Sr<sub>3</sub>Au<sub>9</sub>In<sub>2</sub> (Immm, No. 71) by r²SCAN → interband ε2 (3 eV) 5.7, interband ε2 (5 eV) 5.3
AgTiTe<sub>3</sub> (P2<sub>1</sub>/m, No. 11) by r2SCAN+rVV10 → interband ε2 (3 eV) 7.3, interband ε2 (5 eV) 5.6
YCu<sub>2</sub>Al (Fm-3m, No. 225) by r²SCAN → interband ε2 (3 eV) 13, interband ε2 (5 eV) 8.8
Y<sub>2</sub>Rh<sub>3</sub>GaSi<sub>4</sub> (P-4m2, No. 115) by r²SCAN → interband ε2 (0.5 eV) 65, interband ε2 (0.75 eV) 41, interband ε2 (1 eV) 29, interband ε2 (1.25 eV) 23, interband ε2 (1.5 eV) 17, interband ε2 (2 eV) 12
Pd<sub>6</sub>Cu<sub>2</sub>Zn (Fmmm, No. 69) by r²SCAN → interband ε2 (0.5 eV) 45, interband ε2 (0.75 eV) 41, interband ε2 (1 eV) 32, interband ε2 (1.25 eV) 25, interband ε2 (1.5 eV) 22, interband ε2 (2 eV) 15
Rh<sub>2</sub>CuAl<sub>3</sub> (P4/mmm, No. 123) by r²SCAN → interband ε2 (0.5 eV) 34, interband ε2 (0.75 eV) 34, interband ε2 (1 eV) 30, interband ε2 (1.25 eV) 33, interband ε2 (1.5 eV) 40, interband ε2 (2 eV) 17
CaYCu<sub>2</sub>Si<sub>2</sub> (P-3m1, No. 164) by r²SCAN → interband ε2 (0.5 eV) 24, interband ε2 (0.75 eV) 38, interband ε2 (1 eV) 46, interband ε2 (1.25 eV) 30, interband ε2 (1.5 eV) 19, interband ε2 (2 eV) 12
Ce<sub>2</sub>Ni<sub>3</sub>BeSi<sub>4</sub> (P-4m2, No. 115) by r²SCAN → interband ε2 (3 eV) 14, interband ε2 (5 eV) 9.9